Within HSE06 hybrid DFT, Mg<sub>4</sub>Pt<sub>4</sub>ZnIn<sub>3</sub> intermetallic (space group P-43m, No. 215) is found to have a density of states within about 0.4 eV of the Fermi energy of 0.368 states/eV per atom and an ω<sub>max</sub>(Γ) of the simulation cell of 250.9 1/cm. Within BEEF-vdW, Ta<sub>3</sub>W<sub>3</sub>Mo<sub>2</sub> intermetallic (space group Amm2, No. 38) is found to have a density of states within about 0.4 eV of the Fermi energy of 0.594 states/eV per atom. Within HSE06+D3(BJ), Pt<sub>3</sub>TeS<sub>2</sub>Se<sub>3</sub> (space group P3m1, No. 156) (remark: doubtful) is found to have a density of states within about 0.4 eV of the Fermi energy of 0.112 states/eV per atom. AlInB<sub>4</sub>SbAs<sub>5</sub> (space group Cm, No. 8) was studied in HSE06 hybrid DFT (remark: doubtful), where its density of states within about 0.4 eV of the Fermi energy equals 0.129 states/eV per atom. Within HSE06 hybrid DFT, WV2IrO8 (space group Imm2) is found to have a density of states within about 0.4 eV of the Fermi energy of 0.002 states/eV per atom and a maximum local spin moment of 1.555 Bohr magnetons. TaSiTe (space group P4/nmm, No. 129) was studied in rVV10, where its density of states within about 0.4 eV of the Fermi energy equals 0.444 states/eV per atom. Within TPSS, Mg<sub>4</sub>PdAg<sub>2</sub> intermetallic (space group R-3m, No. 166) is found to have a density of states within about 0.4 eV of the Fermi energy of 0.330 states/eV per atom. Within r²SCAN+rVV10, a neutral Ni vacancy (next to 4 Co, 4 Fe and 4 Ni) in FeCo2PtNi4 (space group Pmmm) (32-atom cell) is found to have a density of states within about 0.4 eV of the Fermi energy of 0.759 states/eV per atom, a spin polarization near the Fermi level of -64.23 %, a total spin magnetic moment of the cell of 40.23 Bohr magnetons and a maximum local spin moment of 3.061 Bohr magnetons. Within GAM, TiNbCSn (space group P-3m1, No. 164) is found to have a density of states within about 0.4 eV of the Fermi energy of 0.509 states/eV per atom. The Al<sub>Ge</sub> defect (site 1 of 3) in Sr<sub>2</sub>PdNi<sub>3</sub>Ge<sub>4</sub> (strontium palladium nickel germanide) (space group C222, No. 21) (on 1 of 12 sublattice sites) was studied in HSE06 hybrid DFT, where its density of states within about 0.4 eV of the Fermi energy equals 0.429 states/eV per atom. A15 Ta<sub>3</sub>Sn was studied in r²SCAN+SOC, where its density of states within about 0.4 eV of the Fermi energy equals 0.956 states/eV per atom. Within r2SCAN meta-GGA, the Fe<sub>Ni</sub> defect (site 2 of 2) in RhNi<sub>4</sub>Cu<sub>15</sub> intermetallic (space group P4/mmm, No. 123) (25% Fe doping) is found to have a density of states within about 0.4 eV of the Fermi energy of 0.692 states/eV per atom, a spin polarization near the Fermi level of -13.63 %, a total spin magnetic moment of the cell of 3.132 Bohr magnetons and a maximum local spin moment of 3.128 Bohr magnetons. Within DFT-LDA, Ag5Cu3 (space group Pmm2) is found to have a density of states within about 0.4 eV of the Fermi energy of 0.273 states/eV per atom. The Sb<sub>Ti</sub> defect (3-fold site) in α-Ti<sub>3</sub>AlC<sub>2</sub> (on 1 of 24 sublattice sites) was studied in HSE06 hybrid DFT, where its density of states within about 0.4 eV of the Fermi energy equals 0.242 states/eV per atom. The Zr<sub>Ca</sub> defect in CaCu<sub>4</sub>In intermetallic (space group F-43m, No. 216) (on 1 of 4 sublattice sites) was studied in DFT-LDA, where its density of states within about 0.4 eV of the Fermi energy equals 0.351 states/eV per atom. Sb substituting for Ge (next to 2 Ge and 2 Sn) in SnGe (space group P-4m2) (1 in 16) was studied in DFT-LDA, where its density of states within about 0.4 eV of the Fermi energy equals 0.143 states/eV per atom. Sc<sub>4</sub>Ir<sub>2</sub>In intermetallic (space group R-3m, No. 166) was studied in r²SCAN+SOC, where its density of states within about 0.4 eV of the Fermi energy equals 0.520 states/eV per atom. Within DFT (PBEsol), Al substituting for Zn in BaPtZn (space group P63/mmc) (6.25% Al) is found to have a density of states within about 0.4 eV of the Fermi energy of 0.431 states/eV per atom. Within mTASK, the Al<sub>Hf</sub>[0] defect (6-fold site) in Hf<sub>3</sub>AlN<sub>2</sub> (hafnium aluminum nitride) (space group P6<sub>3</sub>/mmc, No. 194) (48-atom supercell) is found to have a density of states within about 0.4 eV of the Fermi energy of 0.297 states/eV per atom. Within HSE06 hybrid DFT, Ti<sub>2</sub>TaNbC<sub>4</sub> (titanium tantalum niobium carbide) (space group I4/mmm, No. 139) is found to have a density of states within about 0.4 eV of the Fermi energy of 0.234 states/eV per atom. The F<sub>i</sub>[0] defect in Si<sub>5</sub>C (space group Cmc2<sub>1</sub>, No. 36) (60-atom supercell) was studied in HSE12s, where its density of states within about 0.4 eV of the Fermi energy equals 0.071 states/eV per atom. Within rev-vdW-DF2, MgPd<sub>6</sub>Ga<sub>8</sub> intermetallic (space group R-3, No. 148) is found to have a density of states within about 0.4 eV of the Fermi energy of 0.288 states/eV per atom. The Ir<sub>Co</sub> defect (next to 4 Ge, 2 Pd and 6 Ti) in Ti<sub>2</sub>CoPdGe<sub>2</sub> (titanium cobalt palladium germanide) (space group Amm2, No. 38) (on 1 of 6 sublattice sites) was studied in DFT (PBEsol), where its density of states within about 0.4 eV of the Fermi energy equals 0.804 states/eV per atom, its spin polarization near the Fermi level equals -0.13 %, its total spin magnetic moment of the cell equals 0.342 Bohr magnetons and its maximum local spin moment equals 0.313 Bohr magnetons. PdAs2 (space group Pa-3) was studied in GAM, where its density of states within about 0.4 eV of the Fermi energy equals 0.413 states/eV per atom.